| Compound | Symmetry | System | Theory | Remark | Result |
|---|---|---|---|---|---|
| Cs2AlBi2 intermetallic | Pnma | - | r²SCAN+rVV10 | - | net spin moment 0.00 μB per atom |
| NaIrO2 | R-3m | (10-14) surface | r²SCAN | - | E_surf 1.21 J/m2 |
| Mg2Zr2(TeO6)(BO3)2 | C2 | - | r²SCAN | - | net spin moment 0.00 μB per atom |
| LiMg6Ga2AlTe9 | Cm | - | r²SCAN+rVV10 | - | modulus of elasticity in shear 14 GPa; E-modulus 37 GPa |
| BaCoTeO6 | P312 | - | r²SCAN+U | without scattering by spins | BTE-calculated LTC along the a axis at 300 K using r2SCAN+U 8.32 W m-1 K-1; r2SCAN+U phonon thermal conductivity in the b direction at 300 K from the Boltzmann transport equation 6.97 W m-1 K-1; phonon thermal conductivity in the c direction at 300 K from the BTE with r2SCAN+U force constants 4.32 W m-1 K-1; maximum directional κ_L at 300 K from the r2SCAN+U phonon Boltzmann transport equation 8.32 W m-1 K-1; average κ_L at 300 K without isotope scattering (r2SCAN+U, phonon BTE) 6.59 W m-1 K-1 |
| Ca5Sm2Rh intermetallic | P21/m | - | GGA-PBEsol | - | E_f -0.15 eV atom⁻¹ |
| niobium vanadium germanide Nb2V3Ge | P63/mmc | - | r²SCAN | - | atomic volume 15.0 Å3/atom |
| Sc5C2S3 | R-3m | - | r²SCAN | - | modulus of elasticity in shear 90 GPa; E-modulus 218 GPa |